1. InN (0001) surface, 2×2, In adatoms, otherwise adsorbate-free, reaction N2H4(g) → N2H3* + H* (dissociative adsorption; N2H3 goes to the In rest atom and H to the In adatom) at an adatom and the nearest rest atom (bare In and bare In), 1.30 nm² cell: RPBE//r²SCAN+rVV10 (remark: not checked against measurements; its electronic state is in doubt) energy of the product relative to the separated reactants -0.35 eV
2. the reaction N2O* → NO* + N* on Ru(0001) precovered with 4.9 C2H5 per nm², 1.02 nm² cell: r²SCAN+rVV10//rev-vdW-DF2 (remark: not checked against measurements; the layer has a lower arrangement that the search missed; the search may have missed a lower arrangement of the layer) surface reaction energy ΔE, each adsorbate in its own cell -2.26 eV
3. SiH3Cl* → SiH2Cl* + H* on Si-terminated TaSi2(10-12) with 11.8 Si/nm² preadsorbed, 1.53 nm² cell: rev-vdW-DF2 (remark: not checked against measurements) surface reaction energy ΔE, each adsorbate in its own cell -1.07 eV
4. fluorosilicate glass (SiOF) with 7% F (modelled as Si36F8O68), reaction Si-O + HBr → Si-Br + H-O of one molecule with one Si-O bond, at one 1.59 Å bond picked as typical, with the attacked Si bonded to 1 F and 3 O, and the leaving O to 2 Si at an angle of 153° to the bond: r²SCAN on r²SCAN+rVV10 geometries (remark: the same calculation in r2SCAN+rVV10 missed its lab check on reaction energies; the glass is a bond-switching model; the attacked bond doesn't fully break) net reaction energy E_rxn (reference: molecule in vacuum and empty glass matrix, negative values favorable) 1.48 eV
5. reaction SiCl* → Cl* + Si* on Ni-terminated δ-Ni2Si(100) (axes b < a < c) precovered with 15.3 Si per nm², 1.05 nm² cell: RPBE//rev-vdW-DF2 (remark: not checked against measurements; the surface itself rearranges) surface reaction energy ΔE, each adsorbate in its own cell -0.09 eV
6. cyclo[CCH(O)CHCHCH]_ads → cyclo[C(O)CCHCHCH]_ads + H_ads at the copper (111) surface: optB88-vdW//rev-vdW-DF2 (remark: not checked against measurements) surface reaction energy ΔE, each adsorbate in its own cell -0.12 eV
7. H-terminated Si0.5Ge0.5(100)-(2×1) with one H per dimer atom, etch step (*Ge)(*Si)(*SiH)GeH + H(g) → (*Ge)(*SiH)GeH2 + *Si• (H• breaking the Ge-Si back bond, from the Ge side), at a site with one Ge that starts bonded to H at 1.54, Si at 2.40, Si at 2.46 and Ge at 2.44 Å, whose 2.40 Å bond breaks, 1.22 nm² cell: HSE06-D3(BJ)//r²SCAN+rVV10 (remark: not checked against measurements; one random arrangement of the alloy) E(product) − E(separated reactants) -0.84 eV
8. CH3CCH* dissociation to CH3CC* + H* on the Ti5Si3(0001) surface exposing both Si and Ti: r²SCAN+rVV10//rev-vdW-DF2 (remark: not checked against measurements; run without spin, with rev-vdW-DF2's change with spin added; the program warned about an electronic state) surface reaction energy ΔE, each adsorbate in its own cell -0.55 eV
9. elementary step Mo(NH3)I2* → Mo(NH2)(HI)I* on β-Mo2N(001) with Mo/N termination: rev-vdW-DF2 (remark: this method puts whole depositions too far uphill) surface reaction energy ΔE, each adsorbate in its own cell 1.24 eV
10. H loss from Si2H6* to give SiH3SiH2* and H* on the Si-terminated (112) facet of tetragonal-phase MoSi2 already carrying 6.5 Br adatoms per nm², 1.24 nm² cell: optB88-vdW//rev-vdW-DF2 (remark: not checked against measurements; the surface itself rearranges; the layer rearranges into a higher form than its reference, and a lower one may exist; the layer has a lower arrangement that the search missed) surface reaction energy ΔE, each adsorbate in its own cell 0.04 eV
11. the reaction SiOC(CH3)(CHC(CH3)(O))* → acac* + Si* on Sc/Si-terminated ScSi(010) (axes c < a < b), acac: acetylacetonate: optB88-vdW//rev-vdW-DF2 (remark: not checked against measurements) surface reaction energy ΔE, each adsorbate in its own cell -0.88 eV
12. surface reaction Al(CH3)3Cl(ads) + WO2Cl(ads) → Al(CH3)2Cl(ads) + WO2(CH3)Cl(ads) on W(110): optB88-vdW//rev-vdW-DF2 (remark: this method puts whole depositions too far uphill; a bond is so stretched that an adsorbate may be little more than its pieces) surface reaction energy ΔE, each adsorbate in its own cell 0.07 eV
13. (101) face of α-cristobalite (SiO2) bearing 4.9 single silanols (≡Si–OH) per square nanometre, reaction Zr-O-H* + InMe3 → Zr-O-InMe2* + CH4 (next cycle's ligand exchange; following O-H* + ZrCl4 → O-ZrCl3* + HCl and then O-ZrCl3* + H2O → O-ZrCl2(OH)* + HCl and then O-ZrCl2(OH)* + H2O → O-ZrCl(OH)2* + HCl and then O-ZrCl(OH)2* + H2O → O-Zr(OH)3* + HCl; the grafted Zr is bonded to one O and one OH of the surface), 1.63 nm² cell: RPBE//r²SCAN+rVV10 (remark: not checked against measurements; other bonds change too) E_rxn (non-interacting reactants to non-interacting products) -1.07 eV, net energy change for adsorption plus surface reaction, starting from separated reactants and excluding product desorption -0.98 eV, desorption energy of the gaseous byproduct -0.09 eV
14. CoH(PF3)3* → CoH(PF3)2* + PF3* on Co/Si-terminated CoSi2(110): r²SCAN+rVV10//rev-vdW-DF2 (remark: this method puts whole depositions too far uphill) surface reaction energy ΔE, each adsorbate in its own cell -0.50 eV
15. amorphous La2Si2O7, reaction Si-O + H2 → Si-H + H-O of one molecule with one Si-O bond, at one 1.59 Å bond picked for a low transition state, with the attacked Si bonded to 4 O, and the leaving O to 1 Si and 2 La at angles of 94° and 114° to the bond: r²SCAN+rVV10 (remark: this method missed its lab check on reaction energies; a learned potential made the glass; other bonds change too; the search is unsure in glasses with a metal; the attacked bond doesn't fully break) net reaction energy E_rxn (reference: molecule in vacuum and empty glass matrix, negative values favorable) 0.91 eV
16. the reaction CH3C(CH2)CH3* → CH3C(CH2)CH2* + H* on Al/Cu-terminated θ-CuAl2(101): r²SCAN+rVV10//rev-vdW-DF2 (remark: not checked against measurements; the surface itself rearranges) surface reaction energy ΔE, each adsorbate in its own cell -0.18 eV
17. Zn2SiO4 in non-crystalline form, reaction Zn-O + HCl → Zn-Cl + H-O of one molecule with one Zn-O bond, at one 2.04 Å bond picked for a low transition state, with the attacked Zn bonded to 5 O, and the leaving O to 1 Si and 2 Zn at angles of 104° and 125° to the bond: PBE0-D3(BJ) on r²SCAN+rVV10 geometries (remark: the same calculation in r2SCAN+rVV10 missed its lab check on reaction energies; a learned potential made the glass; other bonds change too; the search is unsure in glasses with a metal; the molecule falls apart with no barrier; includes a settling of the glass itself) net reaction energy E_rxn (reference: molecule in vacuum and empty glass matrix, negative values favorable) -1.74 eV
18. SiOₓ glass (x = 1.75, simulated as Si40O70), reaction Si-O + HCl → Si-Cl + H-O of one molecule with one Si-O bond, at one 1.65 Å bond picked for a low transition state, with the attacked Si bonded to 3 O and 1 Si, and the leaving O to 2 Si at an angle of 135° to the bond: r²SCAN on r²SCAN+rVV10 geometries (remark: the same calculation in r2SCAN+rVV10 missed its lab check on reaction energies; the glass is a bond-switching model) net reaction energy E_rxn (reference: molecule in vacuum and empty glass matrix, negative values favorable) 0.01 eV
19. Ru(CH3CH(CH2)CH3)F4* ⟶ Ru(CH3C(CH2)CH3)F4* + H* on the (110) surface of RuAl terminated by Al and Ru: r²SCAN+rVV10//rev-vdW-DF2 (remark: this method puts whole depositions too far uphill; the slab's lower magnetic state isn't used) surface reaction energy ΔE, each adsorbate in its own cell -0.80 eV
20. amorphous Si3N4 with 4.3 NH2 and 4.3 NH per nm², reaction N-H* + InMe3 → N-InMe2* + CH4 (first ligand exchange), 1.16 nm² cell: RPBE//r²SCAN+rVV10 (remark: not checked against measurements; its edge-sharing tetrahedra may be unusually reactive; one patch of a glass that a learned potential made) E_rxn (non-interacting reactants to non-interacting products) -0.77 eV, net energy change for adsorption plus surface reaction, starting from separated reactants and excluding product desorption -0.65 eV, desorption energy of the gaseous byproduct -0.12 eV
21. SiH2I2* → SiHI2* + H* step on Co/Si-terminated CoSi(100) carrying 0.6 preadsorbed 1,4-diisopropyl-1,4-diazabutadiene (iPr-dad) ligands per nm², 1.56 nm² cell, iPr-dad: 1,4-diisopropyl-1,4-diazabutadiene: r²SCAN+rVV10//rev-vdW-DF2 (remark: not checked against measurements; an adsorbed state may be short-lived; it may split as it lands; the slab's lower magnetic state isn't used) surface reaction energy ΔE, each adsorbate in its own cell -0.31 eV
22. dissociation of adsorbed CH3OH to adsorbed CH2OH and H on Ir(111) with 1.9 preadsorbed acetylacetonate ligands per nm², 1.61 nm² cell, acac: acetylacetonate: rev-vdW-DF2 (remark: not checked against measurements) surface reaction energy ΔE, each adsorbate in its own cell -0.14 eV
23. Hf(NH2)F2* dissociation to Hf(NH2)F* + F* on the HfN(100) surface exposing both Hf and N: optB88-vdW//rev-vdW-DF2 (remark: this method puts whole depositions too far uphill) surface reaction energy ΔE, each adsorbate in its own cell 0.11 eV
24. reaction TiF4* + Si* → TiF3* + SiF* on Si/Ti-terminated C54-TiSi2(131) (axes a < b < c): optB88-vdW//rev-vdW-DF2 (remark: this method puts whole depositions too far uphill) surface reaction energy ΔE, each adsorbate in its own cell 0.04 eV
25. fluorinated alpha-Al2O3(0001), 15.3 F/nm², ligand transfer F* + SiFCl3 → Cl* + SiF2Cl2, which hands Cl to a top Al atom (originally bonded to 3 O and 3 F), 1.37 nm² cell: ωB97M-V//r²SCAN+rVV10 (remark: not checked against measurements; a surface atom is also pulled from its site) energy change from the separated reactants to the products as adsorbed, desorption not included 1.74 eV
26. Si4O5N2 in non-crystalline form, reaction Si-N + HBr → Si-Br + H-N of one molecule with one Si-N bond, lowest found in a search over such bonds: rev-vdW-DF2 on r²SCAN+rVV10 geometries (remark: the same calculation in r2SCAN+rVV10 missed its lab check on reaction energies; a learned potential made the glass) net reaction energy E_rxn (reference: molecule in vacuum and empty glass matrix, negative values favorable) -1.46 eV
27. otherwise clean AlN(10-10), reaction Ga(CH3)2* + H* → GaCH3* + CH4(g) (elimination from an adsorbed fragment; the group's CH3 leaves with the other site's H) at two bonded surface atoms (Al-H and N-Ga(CH3)2), 1.23 nm² cell: HSE06-D3(BJ)//r²SCAN+rVV10 (remark: not checked against measurements; the surface rearranged as it relaxed) ΔE_rxn (separated products) 0.97 eV, reaction energy, final state = products on the surface before desorption 0.54 eV, desorption energy E_des (gaseous product) 0.43 eV
28. reaction Ni(acac)2* → Ni(acac)* + acac* on Ni/Si-terminated NiSi(010) (axes b < a < c), acac: acetylacetonate: RPBE//rev-vdW-DF2 (remark: this method puts whole depositions too far uphill; may include a sideways shift of the top layer, which this method favours) surface reaction energy ΔE, each adsorbate in its own cell -0.46 eV
29. reaction RhCl(CO)* → RhCl* + CO* on Si-terminated MnP-type RhSi(011) (b < a < c) with 15.2 Si per nm² preadsorbed, 1.58 nm² cell: RPBE//rev-vdW-DF2 (remark: this method puts whole depositions too far uphill; an adsorbed state may be short-lived; the surface itself rearranges) surface reaction energy ΔE, each adsorbate in its own cell 0.85 eV
30. hydroxylated rutile SnO2(110), with 4.7 terminal OH and 4.7 bridging OH per nm², reaction O-ZnCl* + H2O → O-Zn(OH)* + HCl (co-reactant's ligand exchange; following O-H* + ZnCl2 → O-ZnCl* + HCl; the grafted Zn is bonded to one O and one OH of the surface), 1.29 nm² cell: rev-vdW-DF2//r²SCAN+rVV10 (remark: not checked against measurements; other bonds change too; sensitive to the slab's thickness) reaction energy with both reactants and products at infinite separation 0.77 eV
31. Ge(110) with a full layer of F, one on each top Ge atom, etch step (*Ge)(*GeF)GeF2 + Br(g) → (*Ge)GeBrF2 + *GeF• (Br• breaking the Ge-Ge chain bond; once the site has reacted with 1 F2), 1.36 nm² cell: RPBE//r²SCAN+rVV10 (remark: not checked against measurements; without the halogen atom's spin-orbit coupling) E(product) − E(separated reactants) -0.85 eV
32. the reaction CuCl* + Al* → AlCl* + Cu* on Al/Cu-terminated η2-CuAl(001) (axes b < c < a): RPBE//rev-vdW-DF2 (remark: this method puts whole depositions too far uphill) surface reaction energy ΔE, each adsorbate in its own cell 0.37 eV